DFT (PBEsol) predicts that a two-dimensional structure of TiZrTe4 (-1.2% equibiaxial in-plane strain) has a vacuum work function of 4.87 eV.
DFT (PBEsol) gives a two-dimensional structure of ZnGeSe3 (remark: doubtful) a vacuum work function of 6.13 eV.
DFT (PBE) predicts that a two-dimensional structure of SnTaS2Se2 (-0.8% equibiaxial in-plane strain) has a vacuum work function of 5.35 eV.
DFT (PBEsol) predicts that a two-dimensional structure of NbWTe4 has a vacuum work function of 4.80 eV.
DFT (PBE) predicts that a two-dimensional structure of Fe4Se3Te (remark: doubtful) has a vacuum work function of 4.07 eV.
DFT-LDA predicts that a two-dimensional structure of niobium diselenide (NbSe2) (+0.75% equibiaxial in-plane strain) has a vacuum work function of 5.81 eV.
AM05 predicts that a two-dimensional structure of VZrSb2Cl2 (remark: doubtful) has a vacuum work function of 4.47 eV.
HSE06 hybrid DFT predicts that a sheet of BiVBr6 (remark: doubtful: the run may have ended in a false, metastable or unconverged electronic or spin state) has a vacuum work function of 6.65 eV.
rev-vdW-DF2 gives a two-dimensional structure of NbTaZr2S4Se4 (+0.75% equibiaxial in-plane strain) (remark: doubtful) a vacuum work function of 5.49 eV.
DFT (PBEsol) predicts that a sheet of HfVS2Se2 has a vacuum work function of 5.47 eV.
DFT (PBE) gives a two-dimensional structure of carbon (C) (+1.2% equibiaxial in-plane strain) (remark: doubtful) a vacuum work function of 4.34 eV.
DFT-LDA predicts that a two-dimensional structure of tantalum diselenide (TaSe2) (uniaxial Δa/a0 = -3%, with a the shortest lattice vector) has a vacuum work function of 5.60 eV.
RPBE predicts that a two-dimensional structure of GeIn2STe3 has a vacuum work function of 4.80 eV.
DFT-LDA predicts that a sheet of VS2 (remark: doubtful) has a vacuum work function of 6.21 eV.
optB86b-vdW predicts that a two-dimensional structure of MoTaS4 has a vacuum work function of 6.10 eV.
DFT (PBE) predicts that a sheet of LaBr2 (+1% biaxial strain in its plane) has a vacuum work function of 3.96 eV.
RPBE gives a two-dimensional structure of MoSnSe4 (uniaxially strained in-plane by +2.4%, normal to a shortest lattice vector) a vacuum work function of 5.19 eV.
revPBE predicts that a two-dimensional structure of Fe2SbPSe6 (remark: doubtful) has a vacuum work function of 4.78 eV.
AM05 gives a two-dimensional structure of Re2S3Se (remark: doubtful) a vacuum work function of 4.35 eV.
RPBE predicts that a two-dimensional structure of FeMnBr4 has a vacuum work function of 4.85 eV.
DFT (PBEsol) gives a two-dimensional structure of hafnium silicon telluride (HfSiTe) (+0.5% equibiaxial in-plane strain) a vacuum work function of 4.68 eV.
WC predicts that a two-dimensional structure of ReMoSe4 (+3% equibiaxial in-plane strain) has a vacuum work function of 4.30 eV.
r2SCAN meta-GGA gives a two-dimensional structure of ReMoS4 a vacuum work function of 4.63 eV.
DFT (PBEsol) gives a two-dimensional structure of ZrHfSeSTe2 a vacuum work function of 5.00 eV.
rev-vdW-DF2 predicts that a sheet of GeSb2S4 (on the lattice of GeSb2Se4) (remark: doubtful) has a vacuum work function of 5.44 eV.
DFT (PBEsol) predicts that a two-dimensional structure of SnZrS2Se2 (remark: doubtful) has a vacuum work function of 6.02 eV.
rVV10 predicts that a two-dimensional structure of ReSeTe has a vacuum work function of 4.23 eV.
DFT (PBE) gives a two-dimensional structure of Nb2SnS6 a vacuum work function of 5.49 eV.
DFT (PBE) gives a two-dimensional structure of ZrHfTe2Se2 a vacuum work function of 4.84 eV.
r2SCAN meta-GGA gives a two-dimensional structure of Zr2PtHfTe8 a vacuum work function of 4.84 eV.
DFT (PBEsol) predicts that a two-dimensional structure of LaNdSe6 has a vacuum work function of 5.62 eV.
MS2 gives a two-dimensional structure of BiInPBr (+1% equibiaxial in-plane strain) a vacuum work function of 4.85 eV.